Simulation summary

| Formula | System | Method | Mean bond length from Ru to the ligand's O on N [Å] | Mean Ru–N_amine distance [angstrom] | ⟨r(Ru–OH2)⟩ [angstrom] | Number of hydrogen bonds donated to outer-sphere water molecules | Number of hydrogen bonds accepted from outer-sphere water molecules |
|---|---|---|---|---|---|---|---|
| triply charged cation [Ru(NH₂OH)₂(H₂O)₄]³⁺ in water | octahedral, doublet, ligand bound by 1 O on N and 1 amine N, protonated at O on N and amine N; ligand, in any protonation state: hydroxylamine | B3LYP-D4/C-PCM with 12 explicit outer waters | 1.963 | 2.075 | 2.085 | 12 | 3 |